Task: estimate the HSE06 result for HfZr3O8 (Pm) (remark: doubtful: it includes the strain energy of another functional's geometry).
Answer: mixing energy relative to HfO2 and ZrO2 in the Pnma structure 0.525 meV atom⁻¹